Simulation summary

HBr adsorbed on bare WC(0001), ending in W, coverage 1.14 per nm², reacted: split into Br (on W) and H (on W), 1 Br-H bond opened by vdW-DF2 (remark: the same calculation in r2SCAN+rVV10 missed its lab check; other products may be lower) → reactive adsorption energy from the gas (negative if exothermic) -2.87 eV
NiSi2 (#225), He diffusing interstitially, kick-out of Si by He, highest saddle point for 3D diffusion, He coordinated by 4 Si and 3 Ni, host Si atoms displaced from their lattice sites by r²SCAN → shortest He-Si distance 2.22 Å, shortest He-Ni distance 2.24 Å, distance of He from the nearest ideal Si site (a vacated one) 0.97 Å, length of He's hop 2.24 Å
4H-SiC (#186), complex formed by vanadium substituting for Si and Cl substituting for C, global-minimum configuration found for each charge state by r²SCAN (remark: not checked against measurements) → lowest principal value of the elastic dipole (positive if it expands the crystal) (charge +2, Fermi level at the valence band top) 4.5 eV, middle principal value of the elastic dipole (positive if it expands the crystal) (charge +2, Fermi level at the valence band top) 27.1 eV, highest principal value of the elastic dipole (positive if it expands the crystal) (charge +2, Fermi level at the valence band top) 27.1 eV
C dangling bond (backed by three Si) with added H near the interface of nitrided SiO2 on 4H-SiC(11-20), 0.8 Å deep in the 4H-SiC, measured from interface 1 by HSE06 (remark: one site in one model; shallow levels aren't counted; a lower structure may be missing) → stable charge across the gap of 4H-SiC 0.00 e
Hf–O bond cleavage in Hf(OH)3-OHf(OH)3 (a cluster model of HfO2) by F⁻ in aqueous solution, with 2 extra explicit water molecules and 1 M etchant, route where the new group first attaches to the metal by ωB97M-V/SMD//B3LYP-D4 (remark: this method missed its lab check; the metal has fewer neighbors than in many solids, so may react far more easily than its film; the metal may hold too few waters; ωB97M-V's barriers on metals are below measured ones; forms with a further bridge, which can be much lower, were left out) → Gibbs energy barrier at 25 °C (largest rise from the reactants or any minimum reached first) 56.3 kJ/mol, log10 of the Eyring rate per bond in s⁻¹ (25 °C, 1 mol/L of etchant) 2.9
RuCl2(CO)3* → RuCl2(CO)2* + CO* on Cl-precovered, Al-terminated RuAl(100) (3.7 Cl/nm²), in-plane cell area 1.07 nm² by r2SCAN+rVV10//rev-vdW-DF2 (remark: the same calculation in rev-vdW-DF2 missed its lab check on clean surfaces' barriers; the search may have missed a lower arrangement of the layer) → activation barrier from the adsorbed reactant 0.97 eV, energy of the transition state relative to the gas-phase reactant -3.37 eV, energy of the transition state less that on the clean surface, both relative to the gas 0.54 eV
one Re atom on free-standing monolayer 1H-WSe2 with two neighbouring Se vacancies in the upper face by RPBE on r2SCAN+rVV10 geometries (remark: not checked against measurements; assumes that the spin changes freely; leaving the opening costs more) → barrier to pass through the sheet from where it lands (from above) 1.63 eV, barrier to pass through the sheet from where it lands (from below) 1.18 eV
gaseous Ru(C6H6), name: (benzene)ruthenium by G0W0@ωB97X-D3(BJ)//ωB97X-D3(BJ) (remark: not checked against measurements) → binding energy of occupied level 13 (counted from the highest, with levels of like energy grouped) 17.4 eV, binding energy of occupied level 14 (counted from the highest, with levels of like energy grouped) 19.6 eV, binding energy of occupied level 15 (counted from the highest, with levels of like energy grouped) 23.6 eV, binding energy of occupied level 16 (counted from the highest, with levels of like energy grouped) 26.3 eV
hydroxylated α-phase Al2O3(0001) at 15.3 bridging OH per nm², reaction O-H* + O-Zn(OH)* → (O)2Zn* + H2O (condensation; following O-H* + ZnMe2 → O-ZnMe* + CH4 and then O-ZnMe* + H2O → O-Zn(OH)* + CH4; the grafted Zn is bonded to one O and two OH of the surface), in-plane supercell area of 1.37 nm² by HSE06-D3(BJ)//r2SCAN+rVV10 (remark: not checked against measurements) → activation barrier 1.14 eV, reverse barrier (from the adsorbed products) 0.13 eV
Ru (#194), cobalt as a solute on the (0001) face, Co substituting for a mid-terrace surface Ru atom, one per 8.1 Å of step, close-packed A step (square microfacet), unreconstructed vicinal (01-19) surface, alternating A and B steps, mean terrace width 10.5 Å by r2SCAN+rVV10 on rescaled PBEsol geometries (remark: this functional magnetizes the slab; a lower electronic state may be missing) → magnetic moment of Co 1.9 μB
polar orthorhombic (Pca21) HfO2 with Ca on 6.25% of the cation sites and Nb on 12.5% of the cation sites, stress-free, one quasi-random Hf26Nb4Ca2O64 cell, single domain, axis 1 the long one and 3 along the polarization as counted from fluorite by PBEsol (remark: not checked against measurements; linear only in small strains) → piezoelectric constant e33 -1.20 C/m², piezoelectric constant e31 -1.70 C/m², piezoelectric constant e32 -1.45 C/m², piezoelectric constant e15 -0.15 C/m², piezoelectric constant e24 1.06 C/m²
gas-phase dissociation GaBr3(OMe2) → GaBr3 + Me2O by CCSD(T)//ωB97X-D3(BJ) (remark: not checked against measurements) → bond dissociation energy at 0 K 1.04 eV
amorphous InZnO_x (In/Zn = 2/1), O atom (bonded to 2 In and 1 Zn; 3.56 Å from the defect) at interstitial H (charge +1; as a hydroxyl; nearest metals In at 2.5 Å, In at 2.6 Å, Zn at 2.7 Å, In at 2.8 Å and Zn at 2.9 Å) by r²SCAN (remark: not checked against measurements; a learned potential made the glass; without the cell's charged background, about 0.2 eV higher per unit of positive charge; with the core hole its sign may differ) → initial-state O 1s binding-energy shift (relative to its element's mean in the defect-free film) -0.25 eV, initial-state O 1s binding-energy shift (relative to the same atom without the defect) -0.09 eV
Os2Al3 (#139), suspended 0.63 nm diameter [100]-oriented nanowire, longitudinal transport at 300 K, one 7-atom Al4Os3 unit per period by r²SCAN (remark: not checked against measurements; magnetic here, unlike the bulk, perhaps spuriously; functionals differ widely on its moments; another spin state competes) → ballistic conductance 2.14 G₀, ballistic conductance per cross-sectional area 0.539 ×10¹⁵ S/m², ratio to the bulk's ballistic conductance per area 1.01, ratio to the bulk's conductivity (at the same constant relaxation time) 0.550, share of the ballistic conductance in the majority spin channel 51 %
atomic Cl adsorbed on Si-terminated tetragonal WSi2(112) precovered with 7.2 N per nm², 1.24 nm² cell by RPBE//rev-vdW-DF2 (remark: the same calculation in rev-vdW-DF2 missed its lab check on clean surfaces; the surface itself rearranges) → adsorption energy (negative if bound) -3.46 eV, change in adsorption energy from the clean surface (positive if weaker) 0.03 eV
SiHCl3* dissociation into SiHCl2* and Cl* on Si-terminated Mo3Si(110) with 5.9 preadsorbed I atoms per nm², in-plane cell area 1.35 nm² by rev-vdW-DF2 (remark: this method missed its lab check on clean surfaces' barriers; an adsorbed state may be short-lived; the layer rearranges into a higher form than its reference, and a lower one may exist; only an estimate, as no saddle converged) → reverse activation barrier from the separately adsorbed products 0.34 eV
GaN (#186), struck N lattice atom, wurtzite, PKA bonded to 4 Ga, 192-atom supercell at 0 K, recoil direction [-1 0.57 0.43 0.55], 33° from the direction to a bonded neighbor, impact parameter 1.1 Å with the Ga atom 1.6 Å ahead, single trajectory at a PKA energy of 17.2 eV by r2SCAN molecular dynamics → potential energy over the perfect crystal's (at 293.11 fs) 12.19 eV, potential energy over the perfect crystal's (at 440.48 fs) 11.33 eV
Sb_W in a-WSi2, site-averaged by r²SCAN (remark: not checked against measurements; a learned potential made the glass; sites were chosen for an easy hop of the host's atom) → barrier to hop into a neighbouring W vacancy 0.99 eV
ferroelectric Pca2_1 Hf0.5Zr0.5O2(001) film sandwiched between Mo(110) electrodes under short-circuit conditions, 8 cation monolayers, ordered alloy, bcc Mo adapted to the film's in-plane lattice, sharp single-domain model, polarization taken relative to cubic fluorite, top interface with all outermost cations substituted by V and 1/2 additional O per outermost cation, polarization pointing from the top interface toward the bottom by r2SCAN+rVV10 (remark: not checked against measurements) → out-of-plane polarization in the film's middle as a share of the bulk's 88 %
wurtzite Ga0.67Sc0.33N(0001) thin-film capacitor with its top and bottom Cu(111) electrodes shorted together, single-domain film of 8 cation layers, minority cations ordered in zigzag chains, sharp interfaces, fcc Cu electrodes strained to the film lattice by LDA on r2SCAN+rVV10 geometries (remark: the same calculation in r2SCAN+rVV10 missed its lab check; includes any change in the interface's bonding) → change in the electron barrier on polarization switching (pointing away from the electrode minus toward it) 0.01 eV
O at a subsurface interstitial site of Cu(111), O coverage 9.9 atoms/nm² (5 per cell), most weakly bound atom at its most stable subsurface site within 2.15 Å of the surface, the rest staying adsorbed by rev-vdW-DF2 (remark: this method missed its lab check on pure metals; the layer reconstructs the surface, and other reconstructions may be lower; a host atom moved far off its site; metastable, as a structure with a displaced host atom lies lower; reference state: metastable, as a structure with a displaced host atom lies over 1 eV lower) → energy relative to O on the surface -0.72 eV
aminated monoclinic HfO2(001) (bridging NH2: 3.8 nm⁻², bridging OH: 3.8 nm⁻²), C atom (in C4F5; bonded to 2 F and C; C-F 1.32 to 1.33 Å, C-C 1.34 Å) of reacted hexafluorobutadiene (split into C4F5 (on O) and F (on Hf)), adsorbate coverage of 0.95 per nm² by r2SCAN+rVV10 (remark: the surface is metastable, as it has a lower form; other products may be lower) → height above the adsorbate-free surface's top heavy atom 2.6 Å
clean C54-TiSi2(001) slab, surface Si atom (bonded to Si and 4 Ti, and to Sn of the adsorbate; level with the adsorbate-free surface's top heavy atom; one of 2 alike) beside reacted SnCl4 (split into Cl2Sn (on Si and Ti) and 2 × Cl (on Ti)), adsorbate coverage of 0.64 per nm² by r2SCAN ΔSCF on r2SCAN+rVV10 geometries (remark: its lab check passed, but had no case like this; the thin slab distorts; the surface is metastable, as it has a lower form; other products may be lower) → core-level Si 2p3/2 binding energy (from the Fermi level, calibrated to one measured line) 99.20 eV, core-level Si 2p3/2 binding-energy shift (relative to the substrate's own line) 0.23 eV, initial-state part of the Si 2p3/2 shift (relative to the substrate's own line) 0.35 eV, final-state (screening) part of the Si 2p3/2 shift (relative to the substrate's own line) -0.12 eV
α-quartz GeO2 (P3121), P on Ge's site next to Y on Ge's site, charge 0, atom: P with 4 O at 1.49 to 1.57 Å, part of the defect by PBEsol ΔSCF on r2SCAN geometries (remark: such values missed their lab check, which had only other elements) → core-level P 2p binding-energy shift (relative to P on Ge's site at charge +1) -1.11 eV
bilayer of GaSe-type GaInS2 (S-In-Ga-S from the bottom) on GaSe-type GaInS2 (S-Ga-In-S from the bottom) midway between AbbA BaaB and AbbA CbbC stacking, stacking listed bottom to top, anions in uppercase by optB86b-vdW (remark: not checked against measurements) → energy relative to AbbA BaaB stacking 15.19 meV per unit cell, interlayer spacing between the facing atomic planes 3.124 Å
zinc-blende InP, Mn substituting for In, global-minimum configuration found for each charge state by r²SCAN → transition level above valence band (0/-1) 0.17 eV, pressure coefficient of the transition level's height above the valence band (0/-1) 12 meV/GPa, pressure coefficient of the transition level's depth below the conduction band (0/-1) 73 meV/GPa [expt.: InP (F-43m): defect level above the valence band 0.3 eV (for Mn, deep acceptor, approximate)]
La located at the Σ7 (321)[-111] symmetrical tilt grain boundary in body-centred cubic Mo, substitutional at the most compressed Mo site, one solute per 0.93 nm² by r²SCAN (remark: this method missed its lab check) → segregation energy from a substitutional site in bulk Mo (negative if bound) -0.62 eV
rock salt ZnO with In on 8.33% of the cation sites and compensating vacancies on 4.17% of the cation sites, stress-free, one quasi-random Zn42In4O48 cell by HSE06 on r2SCAN+rVV10 geometries (remark: not checked against measurements) → highest filled level relative to the wurtzite phase's (aligned at the anions) -0.04 eV, lowest empty level relative to the wurtzite phase's (aligned at the anions) 0.23 eV
HfO2/SiO2 on Si(001), Si atom (bonded to 1 P at 2.31 Å and 3 Si at 2.35 to 2.37 Å; bonded to the added P; 1.8 Å into the Si from the Si/SiO2 interface at the channel's lower face) at a Si dangling bond (backed by two Si and one O) with P in place of the Si (charge 0; 0.4 Å into the Si from the Si/SiO2 interface at the channel's lower face) in a stack by PBEsol ΔSCF on HSE06 geometries (remark: atoms' shifts narrowly missed their lab check; one small model of the interface; the frozen core made Si's shifts 12% too large in test molecules) → core-level Si 2p binding-energy shift (relative to the same atom without the defect) 0.24 eV, initial-state part of the Si 2p shift (relative to the same atom without the defect) 0.29 eV, final-state (screening) part of the Si 2p shift (relative to the same atom without the defect) -0.05 eV
diamond cubic Si, Te-S pair (Te_Si–S_Si), net spin moment: 1 μB for charge +1, 0 μB for charge 0 by HISS (remark: depends on the cell's size; such values missed their lab check) → relaxation energy (charge +1, from the geometry of charge 0) 0.01 eV, Huang Rhys factor (charge +1, from the geometry of charge 0) 0.45, effective phonon energy (charge +1, along the +1/0 configuration coordinate) 21 meV, relaxation energy (charge 0, from the geometry of charge +1) 0.01 eV, Huang Rhys factor (charge 0, from the geometry of charge +1) 0.44, effective phonon energy (charge 0, along the +1/0 configuration coordinate) 20 meV
RuSi (#221), Cu substituting for Si by PBEsol on r2SCAN geometries (remark: not checked against measurements; may not be converged with the cell's size) → solution energy (against bulk Cu and bulk Si) 0.96 eV
4H-SiC (P63mc) with V on 2.78% of the Si sites (1.3×10²¹ cm⁻³), periodic array of neutral dopants, site beside 4 C (quasi-cubic), at the undoped r2SCAN lattice, second-lowest competing form, moved to the site beside 4 C (hexagonal), site symmetry 3m by r²SCAN (remark: not checked against measurements) → energy relative to the preferred form with site symmetry m 0.13 eV, mean nearest-neighbor distance of V 1.961 Å, shortest nearest-neighbor distance of V 1.960 Å, longest nearest-neighbor distance of V 1.964 Å, displacement of V from the lattice site 0.01 Å, magnetic moment per dopant 1 μB